First-principles data

ErAgPb (#216); DFT (r2SCAN); mass per unit volume: 10.47 g/cm³; Fermi-level density of states: 0.126 per eV per atom